## Al(C2H5)Cl* → Al(C2H5)* + Cl* on Al/Ru-terminated RuAl(110)
r2SCAN+rVV10//rev-vdW-DF2 results
remark: this method puts whole depositions too far uphill; the slab's lower magnetic state isn't used
reaction energy with each species adsorbed separately: -0.05 eV

## CCCC(CF2)O adsorbed on Al/Cu-terminated η2-CuAl(001) (axes b < c < a)
rev-vdW-DF2 results
remark: this method missed its lab check
formation energy referenced to gas-phase CH4, H2O, HF and H2: 8.71 eV

## monoclinic HfO2 (P21/c), Ti on Hf's site next to a vacancy of O, on the O site with 3 Hf neighbours at a mean 2.08 Å, net spin 1 μB at charge +1 and 2 μB at charge 0
DD-r2SCAN results
remark: such values missed their lab check
vertical emission energy for radiative capture of an electron by the defect in charge state +1: 0.90 eV
vertical absorption energy for exciting an electron from the defect at charge 0 to the conduction band: 3.09 eV

## alpha-alumina, Cu_i center, net magnetization 1 μB (q = 0), 0 μB (q = -1), metastable geometry for q = -1
HISS results
remark: one charge is never the lowest (negative U); this method missed its lab check
charge-state transition level (0/−) referenced to the VBM: 8.22 eV
charge-state transition level (0/−) under the CBM: 1.22 eV

## adsorbed W monomer at a type-B step (triangular microfacet) on Re(0001)
DFT (PBEsol) results
remark: the same calculation in r2SCAN+rVV10 missed its lab check on metal adatoms
adatom binding energy at the foot of the step, relative to the free atom (negative if bound): -8.282 eV

## ordered Hf0.5Zr0.5O2 (Pc, No. 7), Al_Zr-Ti_Hf associate, spin-1/2 center of approximate C1 symmetry in the -2 charge state, polar o-phase, Hf and Zr ordered on alternate (001) planes
DD-PBE0 on HSE06 geometries results
sum of Al atomic spin populations: 0.00 electrons
sum of Hf atomic spin populations: 0.01 electrons
sum of O atomic spin populations: 0.08 electrons
sum of Ti atomic spin populations: 0.89 electrons
sum of Zr atomic spin populations: 0.02 electrons

## β-Si3N4(0001) with 6.0 OH and 6.0 NH per nm², Cl atom (bonded to B; accepting 2 H bonds from O) of intact adsorbed BCl3, coverage 0.67 per nm²
r2SCAN on r2SCAN+rVV10 geometries results
remark: the surface is metastable, as it has a lower form; a bond of the surface opens
initial-state Bader charge of Cl (no core hole): -0.70 e
Bader charge of Cl with the core hole (hole charge included): 0.03 e
adsorbate's uptake of Bader electrons in response to core ionisation (overstates the charge transfer): 0.15

## charge-compensated Ca-doped tetragonal Hf0.5Zr0.5O2 (P42/nmc) with Ca on 6.25% of cation sites and vacancies on 3.12% of O sites, epitaxially strained to the (111) plane of the polar phase at -2% biaxial strain, in its own lowest-energy orientation, single Hf15Zr15Ca2O62 SQS
HSE06 on r2SCAN+rVV10 geometries results
remark: not checked against measurements; the tetragonal cell is distorted, and is tetragonal only on average
HOMO energy relative to the polar Pca2_1 film, anion-aligned: 0.02 eV
anion-aligned conduction band edge, with the polar Pca21 film's conduction band edge as zero: 0.29 eV

## the first intermediate in the aqueous cleavage of the Zr-O bond of Zr(OH)2F-OZr(OH)3 (a cluster model of ZrO2) by H3PO4, 3 further explicit waters, etchant at 1 mol/L, a path on which the metal first binds the new group; at this point: with the bond whole and a new group other than water on the metal
B3LYP-D4/C-PCM results
Zr–O distance to the leaving group: 1.973 Å

## gaseous TaCl4(NC4H8), name: tetrachloro(pyrrolidino)tantalum
binary-encounter-Bethe (BEB) theory on G0W0 levels//ωB97X-D3(BJ) results
remark: not checked against measurements
total cross section for ionization by electron impact at 70 eV: 31.2 Å²
total cross section for ionization by electron impact at 100 eV: 30.0 Å²
total cross section for ionization by electron impact at 200 eV: 23.4 Å²
total cross section for ionization by electron impact at 500 eV: 13.5 Å²
total cross section for ionization by electron impact at 1000 eV: 8.16 Å²

## AlCl3 on the Al-terminated (110) surface of Al3Ta precovered with 5.7 I/nm², periodic surface cell of 1.4 square nanometres
r2SCAN+rVV10//rev-vdW-DF2 results
remark: the same calculation in rev-vdW-DF2 missed its lab check on clean surfaces; it binds differently on the clean surface
change in adsorption energy relative to the clean surface (positive = weaker binding): 1.25 eV

## the aqueous oxidation of the Si-Si bond of Si(OH)3-Si(SiH3)(GeH3)2 (a cluster model of SiGe) by HO2⁻, 3 further explicit waters, etchant at 1 mol/L, multistep oxidation
ωB97M-V/C-PCM//B3LYP-D4 results
remark: this method missed its lab check
complexation free energy at 25 °C (reactant complex minus separated reactants): -18.7 kJ/mol
ΔG‡(TS1) vs. separated reactants (Si–O formation + H transfer, 25 °C): 15.0 kJ/mol
ΔG(separated reactants → intermediate adduct) at 25 °C: -9.6 kJ/mol
TS2 free energy relative to the sum of the isolated reactants (Si-O forms as Si-Si and O-O break with H transfer, T = 25 °C): 12.6 kJ/mol
ΔG(separated reactants → product complex) at 25 °C: -533.6 kJ/mol